Computed values

At the MACE-MPA-0 (machine-learned potential) level, tetragonal WZrS₄ (space group I4̄) shows an elastic constant C44 of 2.90 GPa, a Poisson's ratio (Hill average) of 0.413, a longitudinal speed of sound in a polycrystal of 2.481 km/s, a transverse speed of sound in a polycrystal of 0.957 km/s and an elastic Debye temperature of 108.1 K.
According to MACE-MPA-0+D3(BJ) (machine-learned potential), trigonal ordered InSe₀.₇₅S₀.₂₅ (space group P3m1) has an elastic constant C44 of 10.23 GPa and a Poisson's ratio (Hill average) of 0.266.
According to EAM (force field), rhombohedral CoCu₂Al (space group R3̄m) has an elastic constant C44 of 21.22 GPa, a Poisson's ratio (Hill average) of 0.351, a longitudinal speed of sound in a polycrystal of 4.205 km/s, a transverse speed of sound in a polycrystal of 2.014 km/s and an elastic Debye temperature of 288.1 K.
At the DFT-PBE level, ZnTiCO (space group R3m) shows an elastic constant C44 of 29.82 GPa.
According to DFT-r2SCAN, alpha-W has an elastic constant C44 of 152.0 GPa, a Poisson's ratio (Hill average) of 0.286, a longitudinal speed of sound in a polycrystal of 5.278 km/s, a transverse speed of sound in a polycrystal of 2.887 km/s and an elastic Debye temperature of 380.6 K. Experimentally, it has a C44 of 151 GPa (bcc, single crystal, 298 K), a Poisson's ratio of 0.28 (wire), a longitudinal speed of sound of 5.41 km/s (bulk (plate) velocity, drawn), a transverse speed of sound of 2910 m/s and a Debye temperature of 310 K (bcc, 298 K).
At the PET-OMAD-S (machine-learned potential) level, Sc4RuZnGa2 (space group R-3m) shows an elastic constant C44 of 34.21 GPa.
At the MACE-MPA-0+D3(BJ) (machine-learned potential) level, trigonal HfSSe (space group P3m1) shows an elastic constant C44 of 9.99 GPa.
According to PET-OMat-S (machine-learned potential), trigonal NiCuAl (space group P3m1) has an elastic constant C44 of 54.88 GPa, a Poisson's ratio (Hill average) of 0.328, a longitudinal speed of sound in a polycrystal of 5.530 km/s, a transverse speed of sound in a polycrystal of 2.799 km/s and an elastic Debye temperature of 403.2 K.
According to SevenNet-l3i5 (machine-learned potential), rhombohedral ScAuO₂ (space group R3̄m) (at a pressure of 10 GPa) has an elastic constant C44 of 10.26 GPa and a Poisson's ratio (Hill average) of 0.415.
According to PET-OMat-S (machine-learned potential), tetragonal MgLuIn₃Tl₃ (space group P4̄m2) has an elastic constant C44 of 7.25 GPa.
According to DFT-PBE, trigonal GaB₂As₂Sb (space group P3m1) has an elastic constant C44 of 59.85 GPa, a Poisson's ratio (Hill average) of 0.207, a Vickers hardness (empirical estimate) of 9.668 GPa, a longitudinal speed of sound in a polycrystal of 5.673 km/s, a transverse speed of sound in a polycrystal of 3.449 km/s and an elastic Debye temperature of 427.7 K.
At the SevenNet-0 (machine-learned potential) level, tetragonal SrCa₆Si (space group P4/mmm) shows an elastic constant C44 of 7.71 GPa.
According to DFT-PBE, PbGe (space group F-43m) (on the lattice of PbSn) has an elastic constant C44 of 15.40 GPa.
According to MACE-MPA-0+D3(BJ) (machine-learned potential), tetragonal NaLaTi₂O₆ (space group P4/mmm) has an elastic constant C44 of 85.99 GPa, a Poisson's ratio (Hill average) of 0.285, a longitudinal speed of sound in a polycrystal of 8.088 km/s, a transverse speed of sound in a polycrystal of 4.432 km/s and an elastic Debye temperature of 647.3 K.
At the PET-OMAD-S (machine-learned potential) level, trigonal Zn₃STe₂ (space group P3̄m1) shows an elastic constant C44 of 35.76 GPa.
At the PET-OMAD-S (machine-learned potential) level, tetragonal ordered Sc₀.₅Ga₀.₅N (space group P4/mmm) shows an elastic constant C44 of 160.8 GPa.
At the DFT-PBE level, tetragonal ordered HgSe₀.₄Te₀.₆ (space group I4̄m2) shows an elastic constant C44 of 18.40 GPa, a Poisson's ratio (Hill average) of 0.344, a longitudinal speed of sound in a polycrystal of 2.695 km/s, a transverse speed of sound in a polycrystal of 1.313 km/s and an elastic Debye temperature of 135.0 K.
At the rigid-ion Morse (force field) level, rhombohedral ScAlO₃ (space group R32) (ordered R32 structure with 88% unlike-atom pairs) shows an elastic constant C44 of 96.62 GPa, a highest zone-centre vibration of the computed cell of 863.8 cm⁻¹, an energy relative to the R32 order with 75% unlike pairs of 1.669 meV/atom, a Poisson's ratio (Hill average) of 0.309, a longitudinal speed of sound in a polycrystal of 9.776 km/s and a transverse speed of sound in a polycrystal of 5.139 km/s. When ScAlO3 (Pnma) is measured, the transverse speed of sound is 4.86 km/s (polycrystal, bulk density 4.15 g/cm3). When ScAlO3 (perovskite, Pnma) is measured, the longitudinal speed of sound is 10.08 km/s (isotropic aggregate).
According to SevenNet-0+D3(BJ) (machine-learned potential), trigonal ordered Mg₀.₂₅Cd₀.₅Zn₀.₂₅Se (space group P3m1) has an elastic constant C44 of 10.94 GPa, a Poisson's ratio (Hill average) of 0.383, a longitudinal speed of sound in a polycrystal of 3.677 km/s, a transverse speed of sound in a polycrystal of 1.600 km/s and an elastic Debye temperature of 180.6 K.
At the MACE-MPA-0 (machine-learned potential) level, tetragonal Fe₂Co₂N (space group P4/mmm) shows an elastic constant C44 of 91.85 GPa, a Poisson's ratio (Hill average) of 0.302, a longitudinal speed of sound in a polycrystal of 6.633 km/s, a transverse speed of sound in a polycrystal of 3.531 km/s and an elastic Debye temperature of 536.2 K.
According to PET-MAD-S 1.6 (machine-learned potential), tetragonal ordered AlSb₀.₆As₀.₄ (space group I4̄m2) has an elastic constant C44 of 43.61 GPa, a Poisson's ratio (Hill average) of 0.256, a Vickers hardness (empirical estimate) of 5.001 GPa, a longitudinal speed of sound in a polycrystal of 5.003 km/s, a transverse speed of sound in a polycrystal of 2.866 km/s and an elastic Debye temperature of 316.9 K.
At the PET-OMat-S (machine-learned potential) level, ScCr2 (space group P63/mmc) shows an elastic constant C44 of 17.72 GPa, a Poisson's ratio (Hill average) of 0.393, a longitudinal speed of sound in a polycrystal of 5.547 km/s, a transverse speed of sound in a polycrystal of 2.333 km/s and an elastic Debye temperature of 319.6 K.
According to SevenNet-0 (machine-learned potential), tetragonal Ba₂SbTaO₆ (space group P4/mmm) has an elastic constant C44 of 39.05 GPa.
According to PET-MAD-S 1.6+D3(BJ) (machine-learned potential), tetragonal ordered MgSe₀.₅S₀.₅ (space group P4̄m2) has an elastic constant C44 of 27.66 GPa, a Poisson's ratio (Hill average) of 0.342, a longitudinal speed of sound in a polycrystal of 5.343 km/s, a transverse speed of sound in a polycrystal of 2.616 km/s and an elastic Debye temperature of 302.9 K.